Calculated properties

[RPBE//r2SCAN+rVV10] SnO₂(110) (rutile, fluorinated, F coverage 9.3 nm⁻²), reaction Sn* + DME(g) → Sn(DME)* (DME = 1,2-dimethoxyethane) at a top Sn atom (originally bonded to 5 O and 1 F), 1.29 nm² cell (remark: not checked against measurements; a state may be metastable; sensitive to the slab's thickness): ΔE_rxn for the ligand-uptake step = 2.19 eV
[rev-vdW-DF2//r2SCAN+rVV10] (111) surface of SrF₂, reaction Sr(NMe2)* + F* + Ga(NMe2)3(g) → Sr(NMe2)2* + GaF(NMe2)2(g) at a top Sr atom (originally bonded to 7 F), 1.29 nm² cell (remark: not checked against measurements): ΔE_rxn for the ligand-uptake step = 1.49 eV
[RPBE//r2SCAN+rVV10] bare α-Al2O3(0001), reaction AlCl3* + en(g) → AlCl3(en)* (en = ethylenediamine) at a top Al atom (originally bonded to 3 O), 1.37 nm² cell (remark: not checked against measurements; a state may be metastable): ΔE_rxn for the ligand-uptake step = 0.91 eV
[ωB97M-V//r2SCAN+rVV10] BaF2(111), reaction Ba* + TMEDA(g) → Ba(TMEDA)* (TMEDA = tetramethylethylenediamine) at a top Ba atom (originally bonded to 7 F), 1.48 nm² cell (remark: not checked against measurements): ΔE_rxn for the ligand-uptake step = -0.97 eV
[RPBE//r2SCAN+rVV10] ZnF₂(110) with a single ZnF₂ unit added, reaction Zn(Me2amd)* + F* + H(Me2amd)(g) → Zn(Me2amd)2* + HF(g) (Me2amd = N,N'-dimethylacetamidinate) at the added Zn atom (originally bonded to 5 F), 1.65 nm² cell (remark: not checked against measurements): ΔE_rxn for the ligand-uptake step = 0.47 eV
[RPBE//r2SCAN+rVV10] (001) surface of SnF₄, reaction Sn* + F* + C2H6(g) → Sn(C2H5)* + HF(g) at a top Sn atom (originally bonded to 6 F), 1.65 nm² cell (remark: not checked against measurements): ΔE_rxn for the ligand-uptake step = 0.23 eV
[r2SCAN+rVV10] (-111) surface of HfF₄, reaction Hf(C2H5)2* + F* + Zn(C2H5)2(g) → Hf(C2H5)3* + ZnF(C2H5)(g) at a top Hf atom (originally bonded to 6 F), 1.78 nm² cell (remark: not checked against measurements): ΔE_rxn for the ligand-uptake step = 1.88 eV
[rev-vdW-DF2//r2SCAN+rVV10] α-AlF₃(01-12) carrying one AlF₃ adspecies, reaction Al* + F* + iPrOH(g) → Al(OiPr)* + HF(g) at the added Al atom (originally bonded to 5 F), 1.92 nm² cell (remark: not checked against measurements): ΔE_rxn for the ligand-uptake step = -0.14 eV